| crystal | space group | theory | remark | result |
|---|---|---|---|---|
| Na₂TlPSe₄ | I4̄2m | DSH | - | calculated smallest direct gap 3.340 eV |
| Mn₄GeTe₅ | R3̄m | PET-OMat-S (machine-learned potential) | not the ground state | lowest optical phonon at the zone centre (negative if imaginary) 35.39 cm⁻¹ |